Simulation summary

Hf2Ta4Rh5Ir2Sb7 (11-1) in C2
functional: r²SCAN
remark: may be polar
surface energy: 1.78 J/m2

FeAl2Si (10-11) in P63/mmc, no spin
functional: r²SCAN
surface energy: 1.50 J/m2

W3TeS5 (100) in Pnma
functional: r²SCAN
surface energy: 0.03 J/m2

Pd4Bi (20-25) in R-3m
functional: r²SCAN
surface energy: 1.06 J/m2